Computed values

Formula; Space group; System; Theory; Remark; Result; experiment
LiNbO3-type ZnTiO3; R3c; Ge substituting for Zn, 1 in 8; HSE; doubtful; calculated widest gap near the Fermi level 2.352 eV; undoped ZnTiO3 (R-3): band gap = 3.06 eV
SnSi8C; R3m, no. 160; (11-20) face, film 7.5 angstroms in thickness; SCAN+rVV10; -; calculated band gap 0.00 eV; -